Computed values

FeSi2 [P4/mmm] was studied in DFT-r2SCAN, where its lattice parameter along the a axis equals 2.680 Å and its c equals 5.109 Å. When it is measured, a = 2.68, c = 5.18 Å (tetragonal).
Within DFT-r2SCAN, NbWGe2Si2(100) surface [C2/m, monoclinic] (thickness t = 4.1 Å) is found to have a mean NN distance of 2.527 Å, a film thickness measured between the outermost atomic centers of 3.067 Å and a minimum atomic pair distance r_min of 2.502 Å.